Calculations on the (100) face of tetragonal Ag2 La1 Si2 in I4/mmm (slab thickness = 4.3 Å) with DFT (r2SCAN) yield a ⟨dNN⟩ of 2.580 Å, a film thickness (nucleus to nucleus) of 2.145 Å and a minimum distance between any two atoms of 2.362 Å.
Calculations on the (11-20) face of hexagonal Ba1 Ni2 Si1 in P63/mmc (slab thickness = 10.0 Å) with DFT (r2SCAN) yield a ⟨dNN⟩ of 2.503 Å, a film thickness (nucleus to nucleus) of 9.359 Å and a minimum distance between any two atoms of 2.285 Å.
Calculations on the (100) face of CrB-type manganese monoboride (slab thickness = 7.3 Å) with DFT (r2SCAN) yield a ⟨dNN⟩ of 1.956 Å, a film thickness (nucleus to nucleus) of 6.055 Å and a minimum distance between any two atoms of 1.696 Å.
With DFT (r2SCAN), we obtain for the (001) face of tetragonal Hf1 Si1 Ta1 in I4/mmm (slab thickness = 7.2 Å) a ⟨dNN⟩ of 2.720 Å, a film thickness (nucleus to nucleus) of 4.716 Å and a minimum distance between any two atoms of 2.704 Å.
With DFT (r2SCAN), we obtain for the (10-11) surface of Ca4Se3 in R-3m (7.1 Å film) a ⟨dNN⟩ of 2.770 Å, a film thickness (nucleus to nucleus) of 6.617 Å and a minimum distance between any two atoms of 2.701 Å.
With DFT (r2SCAN), we obtain for the (001) face of tetragonal Mg1 Rh1 Zn1 in I4/mmm (slab thickness = 20.4 Å) a ⟨dNN⟩ of 2.587 Å, a film thickness (nucleus to nucleus) of 18.48 Å and a minimum distance between any two atoms of 2.519 Å.
With DFT (PBEsol), we obtain for a slab model of the (001) surface of Bi1 La1 O4 (around 10 Å in thickness, indices relative to the ordered structure's axes, outermost O exchanged for Se) a ⟨dNN⟩ of 2.177 Å, a vertical height h between the lowest and highest atoms of 11.18 Å and a minimum distance d_min from a substitution site to any atom in the rest of the slab of 2.574 Å.
Calculations on the (010) face of orthorhombic B4 Ti3 in Immm (slab thickness = 6.5 Å) with DFT (r2SCAN) yield a ⟨dNN⟩ of 1.981 Å, a film thickness (nucleus to nucleus) of 4.897 Å and a minimum distance between any two atoms of 1.748 Å.